| Compound | Symmetry | Theory | Remark | Lowest plasmon energy (best-conducting or mean polarization) [eV] |
|---|---|---|---|---|
| HgMg8Pd | P4/mmm | r²SCAN, for the best-conducting or the mean polarisation | - | 10.71 |
| O2TeTh2 | I4/mmm | r²SCAN+rVV10, for the best-conducting or the mean polarisation | above a zero of ε1 at 1.75 eV that is too damped to count | 15.52 |
| Ba2HgGe2 | Cmmm | r²SCAN, for the best-conducting or the mean polarisation | above a zero of ε1 at 1.18 eV that is too damped to count | 10.67 |
| HfN6 | P63/m | r²SCAN, for the best-conducting or the mean polarisation | above a zero of ε1 at 0.53 eV that is too damped to count | 4.16 |
| Be2Ni3Si4 | P-3m1 | r²SCAN, for the best-conducting or the mean polarisation | - | 2.27 |
| Cu4K3S4 | C2/m | r²SCAN+rVV10, for the best-conducting or the mean polarisation | - | 1.55 |
| Cu4Na3S4 | C2/m | r²SCAN+rVV10, for the best-conducting or the mean polarisation | - | 1.65 |
| AcBiSe | I4/mmm | r²SCAN, for the best-conducting or the mean polarisation | above a zero of ε1 at 2.15 eV that is too damped to count | 11.78 |